Calculated properties

InO6SbSr2 (P21/c, No. 14), neutral antisite In on the Sb sublattice, 40-atom cell / r2SCAN meta-GGA / average outward relaxation of the first-neighbor shell around the defect 0.112 Å / maximum change in position of a host atom 0.119 Å